| compound | system | theory | remark | mean adsorption energy per N atom (N taken from gaseous NH3 minus 3/2 H2, negative if exothermic) [eV] |
|---|---|---|---|---|
| layer of atomic N on the Al-terminated γ-TiAl(110) surface | indices of the four-atom cell, 4.4 N atoms/nm² | r²SCAN+rVV10 on rescaled rev-vdW-DF2 geometries | the same calculation in rev-vdW-DF2 missed its lab check on pure metals; the slab may have a lower magnetic state | -0.87 |